Relaxed structures from a DFT study of these cases:
- a Ga dangling bond (backed by three N) with added O near the interface of SiO2 on the polar faces of GaN
- a Ga dangling bond (backed by three N) near the interface of SiO2 on the polar faces of GaN

They can include metastable forms and reference structures, such as a clean host or a free molecule. Learned potentials proposed many of the starting structures, and made any amorphous part.

A periodic cell (Ga79H5N75O74Si33, charge -1), relaxed in r2SCAN:
266
Lattice="11.4786 0 0 -0.4415 11.4701 0 0.483 -0.349 25.1699" pbc="T T T"
N 2.249 8.876 0.421
N 8.42 7.238 0.482
N 4.545 11.134 0.59
N 9.325 4.212 0.688
N 6.202 4.909 0.734
N 3.176 5.761 0.702
N 0.067 6.505 0.702
N 5.37 8.031 0.669
N 1.828 0.48 0.841
N 0.958 3.497 0.839
N 10.657 9.59 0.809
N 7.668 10.37 0.803
N 10.257 1.22 0.896
N 7.138 1.951 0.888
N 4.057 2.756 0.965
Ga 10.202 7.762 1.245
Ga 4.025 9.367 1.209
Ga 3.666 0.911 1.335
Ga 7.962 5.469 1.26
Ga 1.829 7.084 1.258
Ga 7.151 8.57 1.313
Ga 0.973 10.112 1.318
Ga 6.709 0.134 1.373
Ga 8.915 2.461 1.43
Ga 2.709 4.027 1.439
Ga 11.067 4.764 1.356
Ga 4.947 6.228 1.371
Ga 0.508 1.732 1.494
Ga 5.827 3.217 1.53
Ga 9.394 10.914 1.475
N 7.987 5.524 3.247
N 1.835 7.062 3.234
N 10.182 7.796 3.225
N 4.03 9.336 3.205
N 6.686 0.145 3.327
N 3.618 0.919 3.312
N 11.079 4.743 3.308
N 4.922 6.277 3.307
N 7.122 8.559 3.26
N 0.958 10.091 3.269
N 0.518 1.704 3.406
N 8.879 2.465 3.374
N 5.802 3.222 3.44
N 2.704 4.003 3.366
N 9.343 10.87 3.394
Ga 0.052 6.544 3.894
Ga 8.435 7.287 3.936
Ga 5.351 8.067 3.929
Ga 2.285 8.83 3.921
Ga 10.669 9.563 3.928
Ga 1.853 0.404 3.95
Ga 10.218 1.197 4.006
Ga 7.119 1.923 4.011
Ga 4.018 2.703 4.013
Ga 0.937 3.499 3.998
Ga 9.302 4.268 3.959
Ga 6.247 5.026 4.003
Ga 3.155 5.793 3.959
Ga 7.56 10.335 3.967
Ga 4.476 11.104 3.951
N 1.831 0.406 5.89
N 10.205 1.191 5.939
N 7.089 1.935 5.941
N 0.933 3.481 5.923
N 9.284 4.27 5.901
N 3.16 5.779 5.902
N 0.046 6.536 5.854
N 8.418 7.3 5.891
N 5.352 8.056 5.897
N 2.28 8.829 5.871
N 10.661 9.578 5.868
N 7.539 10.334 5.914
N 4.466 11.111 5.906
N 4.005 2.713 5.961
N 6.221 5.03 5.952
Ga 0.518 1.682 6.548
Ga 8.856 2.474 6.53
Ga 11.068 4.742 6.519
Ga 1.82 7.039 6.507
Ga 10.187 7.807 6.519
Ga 0.942 10.099 6.523
Ga 9.32 10.847 6.512
Ga 6.668 0.148 6.578
Ga 3.578 0.91 6.573
Ga 5.782 3.239 6.587
Ga 2.682 4.016 6.583
Ga 7.976 5.539 6.614
Ga 4.897 6.296 6.632
Ga 7.103 8.559 6.603
Ga 4.044 9.329 6.561
N 8.825 2.473 8.446
N 11.054 4.7 8.444
N 1.815 7.025 8.429
N 9.313 10.847 8.438
N 6.664 0.157 8.528
N 3.566 0.916 8.525
N 0.521 1.659 8.489
N 5.767 3.255 8.535
N 2.651 4.03 8.527
N 10.17 7.814 8.453
N 4.051 9.332 8.506
N 0.938 10.102 8.459
N 7.954 5.545 8.574
N 4.879 6.298 8.617
N 7.094 8.56 8.574
Ga 10.175 1.195 8.992
Ga 0.029 6.509 8.998
Ga 3.976 2.742 9.108
Ga 9.288 4.232 9.129
Ga 2.254 8.806 9.062
Ga 10.655 9.593 9.104
Ga 1.812 0.371 9.211
Ga 7.085 1.96 9.158
Ga 0.898 3.444 9.169
Ga 7.574 10.358 9.167
Ga 4.457 11.116 9.163
Ga 6.196 5.016 9.291
Ga 3.092 5.796 9.266
Ga 8.45 7.317 9.255
Ga 5.335 8.079 9.304
N 10.136 1.227 10.866
N -0.002 6.446 10.857
N 2.279 8.765 10.932
N 3.921 2.775 11.007
N 9.266 4.204 11.046
N 10.666 9.635 11.03
N 7.057 1.965 11.104
N 0.85 3.367 11.14
N 7.623 10.393 11.11
N 4.443 11.143 11.136
N 1.834 0.332 11.247
N 8.49 7.331 11.247
N 6.171 5 11.307
N 3.04 5.81 11.264
N 5.329 8.126 11.331
Ga 3.613 1.01 11.645
Ga 11.038 4.735 11.611
Ga 9.433 10.949 11.581
Ga 6.686 0.172 11.732
Ga 0.374 1.525 11.664
Ga 8.85 2.437 11.683
Ga 1.601 7.107 11.695
Ga 10.386 7.817 11.708
Ga 5.669 3.143 11.783
Ga 8.02 5.497 11.821
Ga 3.865 9.399 11.755
Ga 2.591 3.972 11.855
Ga 7.177 8.643 11.911
Ga 0.985 9.851 11.929
Ga 4.83 6.306 11.991
O 0.425 8.164 12.849
O 11.016 0.329 13.122
O 5.009 2.128 13.274
O 11.166 5.314 13.332
O 2.508 9.866 13.277
H 2.566 3.788 13.373
O 6.68 -0.124 13.494
O 9.059 2.059 13.456
O 8.488 5.289 13.547
O 7.421 8.968 13.697
O 4.893 6.279 13.824
Si 9.93 0.947 14.229
Si 9.899 5.375 14.31
Si 7.159 10.398 14.409
O 8.599 11.141 14.707
Si 5.124 2.464 14.865
Si 2.712 9.51 14.878
O 6.258 3.643 14.957
O 3.351 8.041 14.97
Si 4.072 6.605 15.168
O 9.88 6.741 15.232
O 3.746 10.674 15.24
O 3.657 2.94 15.37
O 10.049 4.16 15.359
O 2.886 5.49 15.357
O 10.739 1.61 15.467
O 5.602 1.268 15.846
O 1.077 3.48 15.778
O 6.312 10.305 15.801
O 1.482 9.579 15.941
Si 2.598 4.01 15.954
Si 11.008 3.099 16.072
O 7.609 5.756 16.08
Si 4.977 11.154 16.141
Si 6.998 4.244 16.262
Si 8.781 6.868 16.402
O 4.96 6.706 16.556
O 8.394 8.447 16.619
O 8.042 3.166 16.865
O 10.599 9.922 16.888
Si 0.653 9.604 17.334
O 5.832 4.399 17.392
O 2.82 4.097 17.533
Si 9.132 9.598 17.506
O 10.543 3.118 17.644
O 4.526 10.844 17.654
O 8.21 10.913 17.787
Si 5.469 5.899 17.891
O 9.346 6.427 17.865
Si 8.995 3.111 18.181
O 0.727 8.199 18.185
O 1.201 10.787 18.336
O 6.806 6.42 18.695
Si 2.918 4.887 18.913
O 8.739 1.762 19.018
O 4.251 5.818 18.951
O 9.47 9.075 19.012
Si 8.18 0.26 19.133
O 1.629 5.839 19.118
Si 8.344 5.957 19.056
Si 5.079 -0.16 19.188
O 8.571 4.349 19.156
O 6.607 0.282 19.393
O 4.183 1.179 19.394
Si 1.134 7.325 19.509
Si 1.371 -0.135 19.854
O 3.03 3.696 19.981
O 1.742 1.425 20.092
O 4.193 10.03 20.103
O 2.38 8.076 20.211
O 10.864 11.061 20.203
Si 3.207 2.128 20.284
Si 9.634 10.029 20.319
O 8.341 10.975 20.441
O 8.764 6.639 20.455
O 11.383 7.096 20.574
Si 2.96 9.395 20.948
O 1.8 10.522 20.946
Si 9.951 7.346 21.294
O 9.792 8.947 21.49
O 3.88 2.21 21.746
O 5.311 0.06 22.34
O 3.229 8.96 22.495
Si 4.794 1.488 22.84
O 9.732 6.761 22.828
O 5.733 8.971 23.389
O 4.888 4.479 23.496
O 11.047 4.574 23.537
O 2.297 5.072 23.54
O 1.087 7.661 23.484
O 6.015 2.249 23.595
O 9.728 2.244 23.603
O 8.331 4.434 23.606
O 6.979 6.594 23.623
O 1.086 1.221 23.72
O 8.344 8.663 23.741
O 7.752 -0.227 23.774
O 4.269 6.918 23.777
Si 2.238 8.726 23.776
O 1.576 10.222 23.842
Ga 5.568 10.706 23.778
O 9.883 10.69 23.804
Ga 0.724 5.91 23.919
Si 8.541 7.079 23.897
O 3.67 1.022 23.983
Si 9.752 3.782 24.035
Ga 6.574 4.023 23.965
Ga 10.819 0.926 24.098
Si 3.747 5.4 24.076
Si 5.725 7.568 24.067
Si 8.416 10.19 24.202
Si 2.261 0.292 24.255
H 7.584 1.577 25.032
H 1.453 3.095 24.985
H 11.089 9.362 24.963
H 4.625 2.445 25.122

A periodic cell (Ga79H5N75O74Si33, charge +1), relaxed in r2SCAN:
266
Lattice="11.4786 0 0 -0.4415 11.4701 0 0.483 -0.349 25.1699" pbc="T T T"
N 2.3 8.857 0.447
N 8.451 7.208 0.519
N 4.591 11.123 0.602
N 9.378 4.191 0.704
N 6.245 4.89 0.749
N 3.218 5.742 0.721
N 0.114 6.489 0.718
N 5.405 8.023 0.692
N 1.007 3.479 0.849
N 10.705 9.572 0.829
N 7.718 10.365 0.849
N 1.885 0.473 0.851
N 10.312 1.197 0.904
N 7.194 1.936 0.898
N 4.107 2.733 0.966
Ga 10.248 7.744 1.246
Ga 4.069 9.359 1.216
Ga 3.716 0.893 1.338
Ga 8.01 5.438 1.266
Ga 1.876 7.072 1.261
Ga 7.194 8.559 1.323
Ga 1.024 10.101 1.314
Ga 6.755 0.124 1.378
Ga 8.976 2.439 1.431
Ga 2.76 4.005 1.434
Ga 11.119 4.748 1.357
Ga 4.995 6.212 1.367
Ga 0.559 1.715 1.494
Ga 5.877 3.195 1.522
Ga 9.451 10.9 1.49
N 10.249 7.786 3.242
N 4.091 9.329 3.224
N 6.752 0.132 3.345
N 3.678 0.902 3.327
N 11.147 4.733 3.322
N 8.059 5.504 3.26
N 4.988 6.265 3.313
N 1.898 7.057 3.251
N 7.191 8.547 3.28
N 1.02 10.082 3.284
N 0.581 1.69 3.421
N 8.953 2.446 3.39
N 5.869 3.2 3.44
N 2.766 3.985 3.372
N 9.416 10.859 3.418
Ga 3.219 5.78 3.933
Ga 0.118 6.534 3.889
Ga 8.507 7.269 3.928
Ga 5.416 8.058 3.909
Ga 2.348 8.827 3.921
Ga 10.737 9.551 3.933
Ga 4.544 11.093 3.948
Ga 1.912 0.391 3.951
Ga 10.289 1.181 4.021
Ga 7.192 1.91 4.003
Ga 4.086 2.686 3.994
Ga 1 3.484 3.992
Ga 9.374 4.248 3.954
Ga 6.317 5.005 3.974
Ga 7.635 10.327 3.962
N 1.899 0.396 5.914
N 7.182 1.926 5.946
N 1.004 3.471 5.936
N 9.373 4.251 5.913
N 6.311 5.008 5.931
N 3.24 5.77 5.888
N 0.128 6.534 5.872
N 8.512 7.282 5.899
N 5.436 8.054 5.889
N 2.354 8.838 5.899
N 10.743 9.569 5.893
N 7.639 10.334 5.927
N 4.55 11.104 5.92
N 10.294 1.173 5.979
N 4.087 2.696 5.955
Ga 3.653 0.898 6.55
Ga 8.944 2.461 6.533
Ga 2.767 4.001 6.534
Ga 11.147 4.743 6.506
Ga 1.911 7.037 6.475
Ga 10.273 7.806 6.523
Ga 4.132 9.322 6.543
Ga 1.006 10.099 6.539
Ga 9.416 10.83 6.544
Ga 6.761 0.141 6.557
Ga 0.602 1.679 6.564
Ga 5.867 3.222 6.553
Ga 8.06 5.516 6.585
Ga 4.994 6.279 6.556
Ga 7.198 8.555 6.554
N 1.94 7.039 8.419
N 6.771 0.152 8.519
N 3.64 0.9 8.517
N 0.625 1.678 8.547
N 8.932 2.461 8.471
N 5.856 3.23 8.511
N 2.749 4.019 8.486
N 11.144 4.734 8.461
N 5.007 6.274 8.539
N 10.274 7.82 8.49
N 7.216 8.56 8.524
N 4.159 9.324 8.526
N 0.999 10.115 8.528
N 9.438 10.825 8.506
N 8.046 5.514 8.561
Ga 10.274 1.184 9.012
Ga 0.154 6.536 8.952
Ga 2.338 8.842 9.001
Ga 7.177 1.952 9.138
Ga 4.065 2.723 9.065
Ga 1 3.498 9.128
Ga 9.383 4.224 9.125
Ga 3.247 5.768 9.146
Ga 4.558 11.146 9.116
Ga 1.919 0.379 9.241
Ga 6.283 4.983 9.24
Ga 8.528 7.291 9.19
Ga 5.488 8.026 9.188
Ga 10.752 9.564 9.226
Ga 7.668 10.348 9.15
N 0.234 6.555 10.848
N 10.266 1.211 10.91
N 2.706 8.704 10.871
N 4.001 2.747 10.951
N 7.155 1.976 11.097
N 0.94 3.51 11.146
N 9.388 4.213 11.073
N 3.273 5.729 11.145
N 7.708 10.378 11.097
N 4.566 11.2 11.104
N 8.56 7.264 11.17
N 5.594 8.026 11.224
N 6.236 4.958 11.266
N 10.746 9.524 11.261
N 1.917 0.407 11.392
Ga 0.499 1.689 11.524
Ga 1.944 6.988 11.461
Ga 4.341 9.387 11.461
Ga 11.118 4.865 11.601
Ga 9.462 10.928 11.646
Ga 6.82 0.193 11.735
Ga 8.947 2.431 11.694
Ga 5.735 3.12 11.733
Ga 10.371 7.645 11.678
Ga 3.759 1.046 11.79
Ga 2.749 3.963 11.81
Ga 8.043 5.458 11.762
Ga 7.343 8.614 11.896
Ga 4.974 6.289 11.985
O 1.901 8.767 12.15
Ga 0.695 10.312 12.408
O 10.739 6.059 13.072
O 10.874 0.058 13.206
O 4.887 2.014 13.204
H 2.697 3.864 13.328
O 8.95 1.843 13.407
O 6.172 11.191 13.438
O 8.26 5.311 13.541
O 7.466 8.894 13.693
O 4.761 6.439 13.786
O 1.107 9.983 14.124
Si 9.681 5.557 14.239
Si 9.82 0.796 14.275
Si 7.056 10.285 14.439
Si 4.973 2.397 14.815
O 6.069 3.619 14.827
O 2.941 8.019 14.796
O 10.192 4.176 14.878
O 8.43 11.086 14.855
O 3.518 10.562 14.979
Si 3.84 6.692 15.099
Si 2.288 9.489 15.092
O 2.781 5.447 15.245
O 9.689 6.775 15.297
O 10.628 1.605 15.415
O 3.534 2.897 15.35
O 5.439 1.143 15.707
O 1 3.431 15.671
O 6.055 10.148 15.717
Si 10.908 3.136 15.894
Si 2.492 4.001 15.923
O 7.364 5.877 15.976
Si 4.715 11.029 15.985
Si 6.766 4.349 16.112
Si 8.543 6.941 16.42
O 4.687 6.838 16.513
O 8.245 8.527 16.624
O 1.695 9.46 16.577
O 7.882 3.327 16.663
O 10.558 9.861 16.867
O 5.578 4.493 17.209
O 10.326 3.31 17.411
O 2.602 4.162 17.499
Si 9.062 9.655 17.482
O 4.215 10.799 17.497
Si 0.5 9.563 17.63
O 8.12 10.96 17.668
Si 5.233 5.971 17.812
O 9.107 6.459 17.853
Si 8.796 3.198 18.008
O 0.447 8.14 18.412
O 6.586 6.439 18.628
O 0.868 10.792 18.631
O 8.539 1.814 18.779
Si 2.746 4.871 18.927
O 4.056 5.833 18.903
Si 4.867 -0.2 19.035
Si 8.003 0.303 18.974
Si 8.111 5.966 19.037
O 9.403 9.219 19.013
O 6.414 0.245 19.134
O 8.335 4.356 19.055
O 3.976 1.131 19.304
O 1.457 5.786 19.261
Si 0.969 7.272 19.674
O 2.929 3.641 19.933
O 4.019 10.02 20.012
Si 1.181 -0.13 20.154
O 1.635 1.414 20.34
Si 3.125 2.091 20.307
O 2.239 8.045 20.305
O 8.152 11.09 20.327
O 8.57 6.608 20.439
Si 9.425 10.103 20.382
O 10.689 11.089 20.597
O 11.213 7.081 20.723
Si 2.871 9.377 20.975
O 1.707 10.49 21.123
Si 9.732 7.339 21.306
O 9.432 8.924 21.475
O 3.965 2.204 21.68
O 5.357 0.04 22.321
O 3.263 8.941 22.499
Si 4.837 1.473 22.807
O 9.627 6.728 22.826
O 5.739 8.955 23.405
O 4.919 4.467 23.509
O 11.062 4.586 23.542
O 1.128 7.643 23.513
O 6.047 2.231 23.587
O 9.774 2.223 23.622
O 8.361 4.41 23.64
O 2.325 5.032 23.565
O 1.122 1.187 23.728
O 6.961 6.552 23.666
O 7.789 -0.249 23.806
O 4.268 6.909 23.807
O 8.315 8.628 23.846
Si 2.291 8.699 23.791
O 9.914 10.643 23.828
Ga 5.602 10.696 23.766
Ga 0.761 5.895 23.918
Si 8.513 7.041 23.95
O 1.626 10.19 23.895
O 3.704 1.016 23.95
Si 9.79 3.764 24.045
Ga 6.603 4.001 23.964
Ga 10.856 0.887 24.092
Si 3.774 5.378 24.09
Si 5.728 7.557 24.088
Si 8.445 10.165 24.244
Si 2.31 0.273 24.256
H 7.647 1.557 25.041
H 1.501 3.078 24.995
H 11.134 9.347 24.982
H 4.675 2.413 25.12

A periodic cell (Ga79H5N75O74Si33, charge +2, net moment 1 μB), relaxed in r2SCAN:
266
Lattice="11.4786 0 0 -0.4415 11.4701 0 0.483 -0.349 25.1699" pbc="T T T"
N 2.316 8.853 0.425
N 8.481 7.228 0.533
N 4.601 11.131 0.594
N 9.403 4.204 0.707
N 3.253 5.737 0.728
N 0.142 6.482 0.71
N 5.417 8.037 0.684
N 1.888 0.463 0.843
N 6.293 4.961 0.785
N 10.716 9.573 0.836
N 7.725 10.376 0.849
N 10.318 1.195 0.899
N 7.209 1.958 0.874
N 4.125 2.736 0.915
N 1.027 3.473 0.851
Ga 4.075 9.372 1.225
Ga 3.719 0.9 1.334
Ga 8.073 5.465 1.328
Ga 1.896 7.071 1.267
Ga 10.286 7.746 1.263
Ga 7.211 8.577 1.343
Ga 1.035 10.093 1.329
Ga 6.768 0.145 1.381
Ga 8.994 2.448 1.44
Ga 2.777 3.996 1.445
Ga 11.15 4.748 1.376
Ga 5.005 6.25 1.417
Ga 0.565 1.711 1.5
Ga 5.893 3.222 1.483
Ga 9.462 10.902 1.502
N 1.918 7.061 3.247
N 10.271 7.789 3.246
N 4.106 9.337 3.218
N 6.765 0.146 3.337
N 3.691 0.912 3.311
N 11.168 4.737 3.329
N 8.085 5.515 3.285
N 5.004 6.279 3.334
N 7.206 8.555 3.287
N 1.038 10.084 3.286
N 0.595 1.693 3.419
N 8.969 2.455 3.389
N 5.884 3.217 3.403
N 2.786 3.989 3.37
N 9.43 10.864 3.421
Ga 0.138 6.539 3.906
Ga 5.432 8.075 3.933
Ga 2.365 8.831 3.933
Ga 10.754 9.558 3.946
Ga 1.927 0.397 3.958
Ga 10.303 1.186 4.033
Ga 7.204 1.927 4.001
Ga 4.109 2.694 3.996
Ga 1.019 3.483 4.003
Ga 9.399 4.251 3.978
Ga 6.334 5.01 3.988
Ga 3.231 5.784 3.95
Ga 8.529 7.285 3.951
Ga 7.648 10.341 3.974
Ga 4.557 11.105 3.95
N 1.913 0.402 5.913
N 7.194 1.936 5.939
N 4.104 2.703 5.948
N 1.02 3.475 5.939
N 9.39 4.256 5.923
N 6.326 5.013 5.933
N 3.253 5.775 5.893
N 0.144 6.54 5.877
N 8.527 7.291 5.909
N 5.45 8.063 5.897
N 2.369 8.843 5.9
N 10.757 9.576 5.898
N 7.652 10.343 5.928
N 4.563 11.112 5.914
N 10.307 1.18 5.982
Ga 8.956 2.465 6.545
Ga 2.782 4.005 6.545
Ga 11.165 4.749 6.522
Ga 1.926 7.043 6.49
Ga 10.29 7.813 6.538
Ga 6.772 0.151 6.563
Ga 3.667 0.906 6.556
Ga 0.616 1.684 6.576
Ga 5.881 3.228 6.564
Ga 8.075 5.522 6.598
Ga 5.008 6.285 6.568
Ga 7.212 8.565 6.569
Ga 4.145 9.332 6.553
Ga 1.021 10.105 6.55
Ga 9.429 10.837 6.555
N 1.952 7.046 8.427
N 6.781 0.159 8.518
N 3.651 0.907 8.517
N 8.942 2.465 8.477
N 5.868 3.235 8.514
N 2.762 4.025 8.489
N 11.157 4.74 8.469
N 5.019 6.28 8.543
N 10.288 7.824 8.496
N 7.228 8.566 8.53
N 4.172 9.331 8.525
N 1.011 10.12 8.532
N 9.45 10.831 8.511
N 0.636 1.684 8.553
N 8.059 5.518 8.566
Ga 10.285 1.189 9.025
Ga 0.168 6.542 8.969
Ga 2.352 8.849 9.011
Ga 7.187 1.957 9.148
Ga 4.077 2.728 9.073
Ga 1.012 3.504 9.139
Ga 9.396 4.228 9.137
Ga 4.569 11.152 9.122
Ga 6.294 4.988 9.249
Ga 3.259 5.774 9.157
Ga 8.541 7.296 9.198
Ga 5.499 8.033 9.197
Ga 10.763 9.569 9.236
Ga 7.678 10.355 9.158
Ga 1.931 0.384 9.251
N 10.276 1.216 10.921
N 0.247 6.561 10.863
N 2.727 8.707 10.875
N 4.01 2.75 10.955
N 7.161 1.979 11.102
N 9.397 4.216 11.084
N 7.714 10.383 11.101
N 4.574 11.207 11.101
N 0.95 3.519 11.151
N 3.282 5.733 11.151
N 8.571 7.266 11.172
N 5.604 8.03 11.226
N 6.244 4.96 11.269
N 10.751 9.526 11.261
N 1.923 0.411 11.396
Ga 0.51 1.698 11.527
Ga 1.958 6.996 11.476
Ga 4.357 9.396 11.476
Ga 11.126 4.871 11.615
Ga 6.827 0.197 11.743
Ga 8.953 2.433 11.706
Ga 5.742 3.123 11.74
Ga 10.379 7.647 11.692
Ga 9.466 10.93 11.656
Ga 3.768 1.049 11.798
Ga 2.76 3.967 11.816
Ga 8.05 5.462 11.768
Ga 7.353 8.614 11.897
Ga 4.985 6.293 11.989
O 1.919 8.78 12.15
Ga 0.696 10.313 12.404
O 10.733 6.066 13.083
O 10.856 0.04 13.222
O 4.884 2.004 13.208
H 2.711 3.857 13.332
O 8.925 1.82 13.409
O 6.146 11.15 13.429
O 8.252 5.321 13.548
O 7.477 8.878 13.694
O 4.769 6.442 13.788
O 1.075 9.952 14.119
Si 9.674 5.555 14.247
Si 9.799 0.78 14.284
Si 7.042 10.261 14.438
Si 4.961 2.38 14.821
O 6.055 3.603 14.837
O 2.93 8.003 14.795
O 10.18 4.162 14.867
O 8.401 11.078 14.868
O 3.489 10.547 14.964
Si 3.836 6.68 15.093
Si 2.264 9.467 15.081
O 2.779 5.432 15.219
O 9.683 6.757 15.323
O 10.606 1.593 15.422
O 3.524 2.88 15.363
O 5.422 1.117 15.706
O 0.988 3.415 15.655
O 6.029 10.115 15.706
Si 10.895 3.126 15.888
Si 2.476 3.993 15.906
O 7.352 5.853 15.993
Si 4.693 11.002 15.964
Si 6.751 4.327 16.124
Si 8.525 6.922 16.433
O 4.675 6.819 16.515
O 8.201 8.503 16.623
O 1.662 9.441 16.564
O 7.868 3.303 16.67
O 10.508 9.839 16.849
O 5.564 4.474 17.224
O 10.318 3.308 17.407
O 2.565 4.189 17.482
Si 9.013 9.639 17.47
O 4.192 10.76 17.48
Si 0.452 9.527 17.597
O 8.066 10.94 17.663
Si 5.222 5.957 17.814
O 9.088 6.459 17.876
Si 8.791 3.184 18.006
O 0.403 8.1 18.371
O 6.568 6.419 18.648
O 0.815 10.732 18.624
O 8.539 1.798 18.778
Si 2.72 4.888 18.909
O 4.04 5.832 18.907
Si 4.826 -0.185 18.994
Si 7.96 0.303 18.959
Si 8.095 5.945 19.049
O 9.358 9.203 19.004
O 6.364 0.29 19.114
O 8.326 4.337 19.06
O 3.902 1.135 19.223
O 1.445 5.802 19.285
Si 0.937 7.287 19.658
O 2.887 3.644 19.908
O 3.99 10.075 20.033
Si 1.104 -0.143 20.118
O 1.505 1.424 20.198
Si 2.997 2.073 20.19
O 2.181 8.104 20.296
O 8.084 11.072 20.317
Si 9.357 10.087 20.369
O 8.549 6.566 20.47
O 10.631 11.058 20.6
O 11.187 7.11 20.715
Si 2.823 9.425 20.966
O 1.681 10.566 21.125
Si 9.708 7.341 21.298
O 9.353 8.914 21.473
O 3.744 2.083 21.628
O 5.486 0.085 22.294
O 3.236 8.998 22.501
Si 4.67 1.395 22.695
O 9.665 6.763 22.844
O 5.88 2.293 23.379
O 5.701 8.945 23.381
O 11.129 4.541 23.531
O 1.176 7.579 23.479
O 9.758 2.219 23.646
O 4.985 4.34 23.582
O 8.463 4.462 23.591
O 2.38 4.949 23.576
O 1.108 1.181 23.724
O 6.99 6.514 23.693
O 4.356 6.803 23.744
O 7.777 -0.246 23.811
Si 2.264 8.697 23.783
O 9.901 10.628 23.818
Ga 5.596 10.683 23.795
O 3.686 0.867 23.897
Ga 0.817 5.849 23.92
O 8.245 8.625 23.855
O 1.517 10.146 23.906
Ga 6.732 4.469 24.02
Si 8.573 7.063 23.977
Ga 10.842 0.875 24.092
Si 9.847 3.759 24.056
Si 3.811 5.314 24.118
Si 5.738 7.566 24.096
Si 8.436 10.167 24.25
Si 2.252 0.221 24.258
H 7.715 1.575 25.019
H 1.514 3.075 24.997
H 11.148 9.351 24.99
H 4.672 2.426 25.069
